| formula | symmetry | expt. | functional | remark | result |
|---|---|---|---|---|---|
| Ra2OCl2 | Ibam | - | r²SCAN + SOC | - | spin splitting of the valence band 0.00 meV; spin-splitting parameter α of the valence band 0.00 eV Å; CB spin splitting 0.00 meV; CB spin-splitting coefficient α 0.00 eV Å |
| KMgPuBr6 | P-31c | - | r²SCAN+rVV10 | - | E_above_hull 45 meV/atom; atomization energy per atom 3.55 eV per atom; theoretical density 4.26 g/cm³; E_form (SOC) -1.835 eV per atom |
| Ca6In5 | Immm | - | r²SCAN | - | E_f -0.52 eV per atom |
| platinum disulphide (PtS2) | R-3m | PtS2 (P-3m1): formation enthalpy = -108.8 kJ/mol | r²SCAN+rVV10 | - | E_f -0.44 eV per atom |
| Ba3Pd2In3 | Cmcm | - | r²SCAN | - | average QTAIM charge of Ba 1.16 e; average QTAIM charge of Pd -1.09 e; average QTAIM charge of In -0.43 e |
| Na2U2SnSe6 | C2/m | - | r²SCAN+rVV10 | - | E_f -1.31 eV per atom |
| CaMgPtGa | Cmc2_1 | - | r²SCAN | - | plasma energy ħω_p 4.39 eV; root mean square (RMS) electron velocity on the Fermi surface 6.27 ×10⁵ m/s; ρ0λ product 17.1 ×10⁻¹⁶ Ω m²; minimum plasma frequency 2.31 eV; Drude plasma energy (maximum over directions) 5.16 eV; ρ × λ (best axis) 11.6 ×10⁻¹⁶ Ω m² |
| BaSi | Cmcm | - | r²SCAN | - | E_f -0.52 eV per atom |
| LaY5Mg4 | P4/mmm | - | r²SCAN | - | magnetic moment per atom 0.05 μ_B/atom |
| Ru(CO)6(BF4)2 | I4/m | - | r²SCAN+rVV10 | - | magnitude of CQ(B) 0.0086 MHz; highest pure quadrupole resonance frequency of boron 0.0043 MHz; principal EFG component Vzz at the F site 14.3 ×10²¹ V/m²; EFG asymmetry parameter η at the F site 0.03 |
| Y4N2Te2Se | C2/m | - | r²SCAN | elastically unstable | C11 86.7 GPa; C12 29.5 GPa; C13 23.4 GPa; C22 131 GPa; C23 29.7 GPa; C33 106 GPa |
| Y2BrCl2 | C2/m | - | r²SCAN+rVV10 shifted to the HSE06 gap | - | theoretical absorption edge offset above Eg 0.13 eV; direct absorption onset at α = 10 μm⁻¹ 1.42 eV; direct absorption coefficient at 589 nm 23 per μm; ideal solar conversion efficiency of a 0.5 micron thick PV cell without phonon-assisted absorption 29.2 % |
| Cu3Nb(PO4)4 | Pm | - | r²SCAN | - | average QTAIM charge of Cu 1.42 e; average QTAIM charge of Nb 2.92 e; average QTAIM charge of P 3.86 e; average QTAIM charge of O -1.41 e |
| Zr5FeZn2 | Pbam | - | r²SCAN | - | maximum sphere-projected spin moment 0.62 μB; energy change from the most favourable altermagnetic order to the most favourable competing order -7.3 meV per magnetic atom |
| Mg3InGa12 | P4/mmm | - | r²SCAN | - | small-sphere absorption in water over the 400–700 nm range 3.1 μm²/μm³; small-sphere absorption in water over the 700–1350 nm range 0.76 μm²/μm³ |
| Ag2CuP2O7 | C2/c | - | r²SCAN | - | average electron effective mass 21.00 m_e |
| CeTh5S6 | C2/m | - | r²SCAN | - | dNN(Ce–S) 2.86 Å; dNN(Th–S) 2.86 Å |
| Ba6Rh2Au | P-31m | - | r²SCAN | - | volume 43.5 A^3/atom |
| Y2Rh2Zn | C2/c | - | r²SCAN | - | magnitude of CQ(Zn) 19.8 MHz; highest pure quadrupole resonance frequency of zinc 5.82 MHz |
| BiGaSe3 | P2_1/m | - | r²SCAN+rVV10 | - | dNN(Ga–Se) 2.32 Å; dNN(Bi–Se) 2.82 Å |
| RhPd7 | Fm-3m | - | r²SCAN | - | E_f 0.04 eV per atom |
| LiInSeS | I2_12_12_1 | - | r²SCAN | - | splitting of the top two valence bands 0.00 eV |
| Mg3Ag7Ga2 | I4/mmm | - | r²SCAN | - | unscreened plasma energy of the conduction electrons 7.32 eV; energy of the lowest plasmon mode 9.33 eV; plasmonic quality factor −ε1/ε2 at 633 nm 1.1; solar-weighted absorptance of an optically thick sample 21 %; visible light transmission (VLT) through a 10 nm film 28 %; width of the hyperbolic region 0.00 eV |
| BaMg2Ag4Al | R-3m | - | r²SCAN | - | wavelength of the dip in R(λ) 610 nm; reflectivity at the dip 55 % |
| Sc4Au5Al | P4/mmm | - | r²SCAN | - | width of the hyperbolic region 0.00 eV; average interband ε₂ between 800 and 2500 nm 32 |
| Ba4CePu3O12 | Im-3m | - | r²SCAN | - | electron effective mass for density of states calculations 18 m_e; NC (300 K) 2e+21 cm⁻³; gap to the next-higher conduction band in the same spin channel 0.03 eV; mdh* 46 m_e; effective density of states for holes at T = 300 K 7.8e+21 cm⁻³; energy offset ΔE to the next same-spin valence band 0.00 eV |
| Y2RuIrGa | Imm2 | - | r²SCAN | - | number of electrons in occupied 4d states per Y atom 1.9; mean energy of the filled yttrium 4d states measured from the Fermi level -2.48 eV; number of electrons in occupied 4d states per Ru atom 7.5; mean energy of the filled ruthenium 4d states measured from the Fermi level -1.97 eV; number of electrons in occupied 5d states per Ir atom 8.1; mean energy of the filled iridium 5d states measured from the Fermi level -2.69 eV |
| TiAgB | R3m | - | r²SCAN | - | B–B nearest-neighbor distance 1.74 Å; dNN(Ti–B) 2.33 Å; dNN(Ti–Ag) 2.88 Å |
| LaBiS3 | P2_1/m | - | r²SCAN+rVV10 | - | average electron effective mass 0.65 m_e |
| CaLa6Te8 | Fm-3m | - | r²SCAN+rVV10 | - | D(EF) with spin-orbit interaction 0.34 per eV per atom |
| La6Mg23Bi | Fm-3m | - | r²SCAN | - | La-5d N(EF) per eV per La atom 1.42; La-4f N(EF) per eV per La atom 0.097; Bi-6s N(EF) per eV per Bi atom 0.009; Bi-6p N(EF) per eV per Bi atom 0.064 |
| Ba5OS4 | I4 | - | HSE06 | - | theoretical minimum direct energy gap 3.31 eV; bandgap calculated with spin–orbit coupling (SOC) 3.19 eV |